[HSE06-D3(BJ)//r2SCAN+rVV10 with a CCSD(T) cluster correction] H-covered Ge(001)-2×1, reaction CH3(g) + H* → CH4(g) (abstraction by a radical) at a surface Ge atom, 2.56 nm² cell (remark: not checked against measurements): E_ads before reaction (negative = bound) = -0.16 eV, energy change on going from the separated reactants to the separated products = -1.54 eV, reaction energy to the adsorbed product state, referenced to the separated reactants, before desorption = -1.69 eV, ΔE_des of the gaseous product = 0.15 eV
[HSE06-D3(BJ)//r2SCAN+rVV10] otherwise hydrogen-covered, 2×1-reconstructed (001) surface of silicon, reaction Si(SiH3)4(g) → Si(SiH3)3* + SiH3* (dissociative adsorption) at the two atoms of one dimer (bare Si and bare Si), periodic cell with a 2.36 nm² cross section (remark: not checked against measurements): adsorption energy E_ads of the reactant (negative = exothermic) = -0.89 eV, energy change on forming the product from the separated reactants = -3.24 eV
[HSE06-D3(BJ)//r2SCAN+rVV10 with a CCSD(T) cluster correction] a-SiO2 (4.1 OH/nm²), etch step (*O)2SiF2 + SF4(g) → (*O)SiF3 + *OSF3 (SF4 breaking the Si-O back bond; once the site has reacted with 1 HF), central Si with r(Si–F) = 1.57, 1.58 Å and r(Si–O) = 1.59, 1.61 Å before reaction, scissile bond 1.61 Å, A_cell = 1.45 nm² (remark: not checked against measurements; one patch of a glass that a learned potential made; one site of one small amorphous model; the surface is metastable, as it has a lower form): adsorption energy E_ads before reaction (negative = exothermic) = -0.57 eV, energy of reaction (infinitely separated reactants to product) = -0.32 eV
[RPBE//r2SCAN+rVV10] hydroxylated α-Al2O3(0001), with 15.3 bridging OH per nm², reaction O-H* + GeCl4 → O-GeCl3* + HCl (first ligand exchange), 1.37 nm² cell (remark: not checked against measurements): adsorption energy E_ads of the reactant (negative = exothermic) = 0.24 eV, final-state energy with the by-product desorbed, referenced to the isolated reactants = 0.99 eV, E_rxn at the preferred site among those considered (non-interacting reactants to non-interacting products) = 0.91 eV
[RPBE//r2SCAN+rVV10] β-Si3N4(0001) with 6.0 NH2 and 6.0 NH per nm², reaction N-H* + Ge(OMe)4 → N-Ge(OMe)3* + MeOH (first ligand exchange), 1.50 nm² cell (remark: not checked against measurements): adsorption energy E_ads of the reactant (negative = exothermic) = 0.68 eV, final-state energy with the by-product desorbed, referenced to the isolated reactants = 0.35 eV, E_rxn at the preferred site among those considered (non-interacting reactants to non-interacting products) = 0.35 eV, ΔE_rxn from separated reactants to products still adsorbed on the surface = 0.74 eV, energy required to desorb the gaseous product = -0.40 eV
[HSE06-D3(BJ)//r2SCAN+rVV10] fluorinated m-HfO2(-111) with 18.3 F/nm², ligand transfer F* + Al(CH3)3 → CH3* + AlF(CH3)2, which hands CH3 to a top Hf atom (originally bonded to 5 F and 3 O; already with 2 CH3 in place of as many F), lateral cell area of 1.31 nm² (remark: not checked against measurements; the starting surface has a lower form; the surface is metastable, as it has a lower form): E_ads before reaction (negative = bound) = -0.91 eV
[HSE06-D3(BJ)//r2SCAN+rVV10 with a ωB97M-V cluster correction] H-covered Si0.5Ge0.5(100) surface (2×1, 1 H on each dimer atom), etch step (*Ge)2(*SiH)Ge• + CH2F2(g) → (*Ge)2(*SiH)GeF + CH2F(g) (the dangling bond taking F from CH2F2), periodic slab with a lateral area of 1.22 nm² (remark: not checked against measurements; one random arrangement of the alloy): adsorption energy E_ads before reaction (negative = exothermic) = -0.19 eV, ΣE(isolated products) − ΣE(isolated reactants) = 0.42 eV, E(adsorbed products) − E(separated reactants) = 0.19 eV, E_des of the gaseous product = 0.23 eV